1. rhombohedral discandium carbide (space group R-3m, No. 166): DFT (r2SCAN) unscreened plasma energy of the conduction electrons 2.31 eV, minimum principal-axis bare plasma energy ħω_p,min 1.03 eV, energy of the lowest-lying plasmon 12.61 eV, percentage of solar radiation absorbed by an opaque slab 60 %, T$_{vis}$ of a 10 nm film 45 %, hyperbolic bandwidth 0.06 eV
2. rhombohedral AuSn$_{2}$Bi (space group R3m, No. 160): r2SCAN+rVV10 unscreened plasma energy of the conduction electrons 7.45 eV, minimum principal-axis bare plasma energy ħω_p,min 6.33 eV, energy of the lowest-lying plasmon 12.37 eV, plasmonic quality factor −ε$_{1}$/ε$_{2}$ at 633 nm 1.2, percentage of solar radiation absorbed by an opaque slab 21 %, T$_{vis}$ of a 10 nm film 21 %
3. orthorhombic ScHf (space group Pmmn, No. 59): DFT (r2SCAN) unscreened plasma energy of the conduction electrons 3.20 eV, minimum principal-axis bare plasma energy ħω_p,min 2.92 eV, energy of the lowest-lying plasmon 8.37 eV, percentage of solar radiation absorbed by an opaque slab 45 %, T$_{vis}$ of a 10 nm film 21 %, hyperbolic bandwidth 0.00 eV
4. cubic HfV$_{4}$In (space group F-43m, No. 216): DFT (r2SCAN) unscreened plasma energy of the conduction electrons 3.24 eV, energy of the lowest-lying plasmon 17.76 eV, plasmonic quality factor −ε$_{1}$/ε$_{2}$ at 633 nm 0.10, percentage of solar radiation absorbed by an opaque slab 40 %, T$_{vis}$ of a 10 nm film 21 %, ⟨ε$_{2}$^inter⟩ (800–2500 nm) 46